Calculated properties

Calculations on a sheet of MoWSeTe3 with DFT (LDA) yield a mixing energy relative to isostructural W2SeTe3 and Mo2SeTe3 sheets of 3.727 meV atom⁻¹.